DFT results

Compound, Symmetry, Functional, Remark, Highest Γ-point phonon frequency [1/cm]
W-Mo-Co compound W2MoCo, R-3m, EAM (force field), without LO-TO splitting, 232
Co-Ni-Cu compound CoNi5Cu4, P4/mmm, PET-OMat-S (machine-learned potential), without LO-TO splitting, 283